We ran rev-vdW-DF2//r2SCAN+rVV10 on the reaction Hf(OCH3)2* + F* + CH3OH(g) → Hf(OCH3)3* + HF(g) at a top Hf atom (originally bonded to 6 F) on glassy HfF4 (periodic surface cell, 1.39 nm² in area) (remark: not checked against measurements; one site of one small amorphous model) and found that its reaction energy of the ligand's uptake is 0.27 eV. We ran optB88-vdW//rev-vdW-DF2 on the reaction WF6* → WF5* + F* on Si-terminated tetragonal WSi2(112) precovered with 14.5 Si per nm² (1.24 nm² cell) (remark: the same calculation in rev-vdW-DF2 missed its lab check on clean surfaces' barriers; the search may have missed a lower arrangement of the layer; the saddle is mainly another motion than the bond's breaking; it binds differently on the clean surface; the clean surface's value is doubtful) and found that its energy of the transition state less that on the clean surface, both relative to the gas is 0.53 eV.